| Formula | System | Theory | Remark | Energy of the reaction-path starting point relative to the neutral dangling bond and HCl at infinite separation [eV] | Energy of the transition state with respect to the neutral dangling bond plus free HCl [eV] | EFS − E(DB⁰) − E(HCl, gas) [eV] |
|---|---|---|---|---|---|---|
| a Ge dangling bond (backed by two Si and one Ge) near the interface of SiO2 on relaxed Si0.25Ge0.75(001) | 1.4 Å into the Si0.25Ge0.75 from interface 1, total charge 0, reaction: Ge• + HCl → Ge-Cl + H | HSE06 hybrid DFT | one path at one site in one model; the released atom ends up bonded, not free; not checked against measurements | 0.85 | 1.74 | 0.67 |